Q: What does r²SCAN+rVV10 give for AlSiTe3 (space group P-31m)?
A: The electron effective mass in the ab plane is 0.37 m0 and the electron effective mass along the c axis is 0.57 m0.

Task: estimate the r²SCAN+U+rVV10 result for HgMn4Br8 (space group R-3m).
Answer: electron effective mass in the ab plane 1.1 m0

Q: What does r²SCAN give for ZnGaON (space group Pmc2_1)?
A: The electron effective mass along a is 0.18 m0, the electron effective mass along the c axis is 0.18 m0 and the me* along b is 0.19 m0.

Task: estimate the r²SCAN result for Li4BeCl6 (space group Cc).
Answer: effective mass mn* for electrons 7° away from [10−1] 0.52 m0 and me* perpendicular to that axis 0.53 m0